DFT results

Task: estimate the r2SCAN meta-GGA result for the point defect Ir_Ga in AsGa (energetically preferred configuration in each charge state) (remark: the spin is unsure).
Answer: relaxation volume ΔV_rel of the 0 charge state -1.9 Å³, minimum dE_f/dε over defect orientations for biaxial tensile strain in the (001) plane, charge state 0 -56 meV/%, max. slope of formation energy vs. (001) biaxial tensile strain across orientational variants of the defect, charge 0 43 meV/%, rate of change of the formation energy with uniaxial-stress tensile strain along [110], q = 0, lowest value over orientations -28 meV/% and dE_f/dε for uniaxial stress ∥ [110] (ε > 0 in tension, q = 0, max. over orientations) 21 meV/%

Task: estimate the DFT (PBEsol) result for N on C's site next to a vacancy of C in rock-salt TaC (space group Fm-3m) (in the lowest form on its migration path) (remark: a rival form or path lies close; not checked against measurements).
Answer: Ω_rel -2.5 Å³

Task: estimate the r2SCAN meta-GGA result for the (S_O–N_O) defect complex in OZn (energetically preferred configuration in each charge state) (remark: not checked against measurements).
Answer: relaxation volume ΔV_rel of the 0 charge state 12.1 Å³, formation energy sensitivity to equibiaxial tensile strain in the (001) plane for the defect with charge 0, ∂E_form/∂ε -127 meV/%, rate of change of the formation energy with uniaxial-stress tensile strain along [100], q = 0, lowest value over orientations -42 meV/% and dE_f/dε for uniaxial stress ∥ [100] (ε > 0 in tension, q = 0, max. over orientations) -29 meV/%

Task: estimate the DD-r2SCAN result for the (N_i–S_N) defect complex in AlN (energetically preferred configuration in each charge state) (remark: the pair may not be bound; not checked against measurements).
Answer: relaxation volume ΔV_rel of the +1 charge state, Fermi energy at the valence band edge 17.8 Å³, trace of the relaxation volume tensor for q = +1, E_F at the CBM 24.8 Å³, formation energy shift per percent of tensile biaxial (001) strain, q = +1, at E_F = E_V -328 meV/%, minimum ∂E_form/∂ε over orientations, uniaxial tension along [100] with lateral relaxation, charge state +1, Fermi level at E_v -150 meV/% and max. dE_f/dε over orientations (uniaxial stress ∥ [100], tensile ε > 0, q = +1, E_F = E_VBM) -51 meV/%